formula; functional; remark; Schottky barrier to the conduction band [eV]; Schottky barrier to the valence band [eV]
Mg(0001)–MoSSe monolayer (S side down) interface; r2SCAN+rVV10 with HSE06 band edges; this method failed a lab check: a barrier's change between two contacts, against spectra; 0.275; 1.67